First-principles data

At the r²SCAN with spin–orbit coupling level, free holes in NbLa3O7 [Cmcm] shows a Seebeck coefficient (1e+18 cm⁻³ doping, 600 K) of 712 μV/K, a Seebeck coefficient (1e+19 cm⁻³ doping, 600 K) of 513 μV/K, a Seebeck coefficient (1e+20 cm⁻³ doping, 600 K) of 317 μV/K and a Seebeck coefficient (1e+21 cm⁻³ doping, 600 K) of 136 μV/K.